hexagonal ZrNiGa [P-62m] by r²SCAN -> mean atomic volume 15.5 Å³ per atom
BaPb3 [Pm-3m] by GGA-PBE -> mean atomic volume 34.0 Å³ per atom
ScCu2 [I4/mmm] by r2SCAN+rVV10 -> mean atomic volume 14.7 Å³ per atom
tetragonal LaMgSi2 [I4_1/amd] by r²SCAN -> mean atomic volume 21.7 Å³ per atom